Hg3Ca [P63/mmc, #194]; Eliashberg theory (on r2SCAN's linear response, with PBEsol's spin-orbit correction); product of λ and the phonons' mean square energy: 38.4 meV²; logarithmic mean energy of the phonons that couple in r2SCAN, with any correction for spin-orbit coupling: 4.9 meV
Ti4TaOs [C2/m]; r2SCAN (remark: the magnetic order is undecided); net moment: 0.00 μB/atom
Ga2As2Te5 [P-3m1]; r2SCAN, for the best-conducting or the mean polarisation (remark: above a zero of ε1 at 0.70 eV that is too damped to count); energy of the lowest plasmon for the best-conducting or the mean polarisation: 17.29 eV
FeCo2 [I4/mmm]; r2SCAN; density: 8.55 g/cm³; energy above competing phases: 7 meV/atom; cohesive energy: 4.85 eV/atom; states at Fermi level: 0.62 per eV per atom
InLaO (1 0 1) surface [P4/nmm, #129]; r2SCAN; surface energy: 0.58 J/m2
NiFe2B [Pnma, #62]; r2SCAN; largest atomic moment: 2.51 μB; magnetisation: 1.55 T; size of the spin polarisation at Fermi level: 36 %; lead of parallel spins over the best other order: 109 meV per magnetic atom
Au2BaS2 [I41/amd, #141]; r2SCAN; energy of formation: -1.10 eV/atom
Fe13Ga3 [Amm2]; r2SCAN; ratio of the second-greatest to the greatest of the three principal plasma energies: 0.96; share of sunlight that a flat surface absorbs: 37 %; transmittance of daylight through a film 10 nm thick: 28 %; plasmonic quality −ε1/ε2 at 633 nm: 0.23; reflectance at 633 nm: 56 %; contrast of the reflectance between polarisations at 633 nm: 3 points
Sc3As2Te [I4/mmm, #139]; the Boltzmann equation for a metal (on r2SCAN's electron-phonon coupling, with PBEsol's spin-orbit correction); mean free path of electrons at 300 K in r2SCAN, with any correction for spin-orbit coupling: 9.9 nm; phonon-limited resistivity at 300 K in r2SCAN, with any correction for spin-orbit coupling: 21.62 μΩ cm; resistivity at 300 K of a square wire 8 nm wide in r2SCAN, with any correction for spin-orbit coupling: 39.5 μΩ cm; Drude lifetime of the electrons at 300 K in r2SCAN, with any correction for spin-orbit coupling: 14.9 fs; ratio of the highest to the lowest resistivity by direction in r2SCAN, with any correction for spin-orbit coupling: 1.09; phonon-limited resistivity at 300 K along the best direction in r2SCAN, with any correction for spin-orbit coupling: 21.03 μΩ cm
Ge2Te3 [R-3c, #167]; HSEsol; calculated band gap: 0.39 eV
Zn5Se4S [I-4], temperature: 300, grain: 20; r2SCAN; lattice thermal conductivity along c at 300 K by the Boltzmann equation in r2SCAN: 15.69 W/(m K)
Ti5CN4 [R-3m, #166]; r2SCAN; bulk modulus: 290 GPa